Simulation summary

With HSE06+D3(BJ), we obtain for Ge3SeS5 in R3 a formation energy from the elements of -0.37 eV atom⁻¹.

Calculations on cubic PdSbV6 in Pm-3, cubic with r2SCAN-L (remark: doubtful: it includes the strain energy of another functional's geometry) yield a formation energy from the elements of -0.13 eV atom⁻¹.

With DFT-r2SCAN, we obtain for K2AcLaTe4 in P2/m a formation energy from the elements of -1.77 eV atom⁻¹.

Calculations on cubic CuGaMgPt in F-43m, cubic with MACE-MPA-0 (machine-learned potential) yield a formation energy from the elements of -0.48 eV atom⁻¹.

With SCAN+rVV10, we obtain for RbKNaBi in F-43m a formation energy from the elements of -0.45 eV atom⁻¹.

Calculations on tetragonal Ag4BC in P4/mmm, tetragonal with DFT-PBEsol yield a formation energy from the elements of 1.11 eV atom⁻¹.

With DFT-PBEsol, we obtain for monoclinic Cd4HgSe6Zn in Cm, monoclinic a formation energy from the elements of -0.51 eV atom⁻¹.

With SCAN, we obtain for monoclinic In4N2PSb in Pm, monoclinic (remark: doubtful: it includes the strain energy of another functional's geometry) a formation energy from the elements of 0.01 eV atom⁻¹.